Computed values

| crystal | symmetry | case | theory | remark | result |
|---|---|---|---|---|---|
| SiC | P6_3mc, hexagonal | S_C at the C core of the basal-plane 90° Shockley partial dislocation, 4H polytype, Burgers vector 1/3⟨1-100⟩, line along ⟨11-20⟩, glide plane (0001), core structure: glide set, with the single-period reconstruction, one defect per 12.3 Å of line | dielectric-dependent r²SCAN hybrid on r²SCAN geometries | the same calculation in r2SCAN missed its lab check in Si; the clean core has a lower form, which was corrected for | defect–dislocation binding energy at midgap E_F, q = +1 at the core and q = +2 in the bulk, positive for attraction 1.79 eV |
| Si | Fd-3m, cubic | C_i at the Frank partial (vacancy type), Burgers vector 1/3⟨111⟩, line along ⟨110⟩, fault plane (111), core structure: 5/7 ring, with every atom fourfold, one defect per 15.4 Å of line | DFT-r2SCAN | this method missed its lab check | binding energy to the dislocation (positive = attractive) at a Fermi level 0.15 eV above the VBM 2.58 eV; binding energy to the dislocation (positive = attractive) at a Fermi level 0.54 eV above the VBM 2.58 eV |
| GaAs | F-43m | interstitial Be at the As core of the 30° Shockley partial, Burgers vector 1/6⟨112⟩, line along ⟨110⟩, glide plane (111), core structure: glide set, with its core atoms paired along the line, one defect per 16.0 Å of line | DFT-r2SCAN | this method missed its lab check in Si | defect–dislocation binding energy at midgap E_F, q = 0 at the core and q = +2 in the bulk, positive for attraction 1.97 eV; E_b to the dislocation (q = 0, E_b > 0 attractive) 2.12 eV |
| Ge | Fd-3m | W on Ge's site at the 90° Shockley partial, Burgers vector 1/6⟨112⟩, line along ⟨110⟩, glide plane (111), core structure: glide set, with the double-period reconstruction, one defect per 16.1 Å of line | dielectric-dependent r²SCAN hybrid on r²SCAN geometries | the same calculation in r2SCAN missed its lab check in Si; an electronic state is unsure | defect–dislocation binding energy at midgap E_F, q = -1 at the core and q = 0 in the bulk, positive for attraction 0.88 eV |